DFT results

crystal, case, method, remark, O-Si distance at the transition state (a bond that the reaction forms) [Å], C-N distance at the transition state (a bond that the reaction forms) [Å], Si-N distance at the transition state (a bond that the reaction breaks) [Å], lower bound on the transition state's imaginary frequency [cm-1]
amorphous Si3N4 with 4.3 NH2 and 4.3 NH per nm², "reaction CoCp(CO)2 → CoC7H5O2* (in which the surface's Si-N bond parts; CoCp(CO)2 = dicarbonyl(cyclopentadienyl)cobalt), 1.16 nm² cell", r2SCAN+rVV10, one patch of a glass that a learned potential made; the slab has a lower form, 2.30, 1.56, 1.89, 162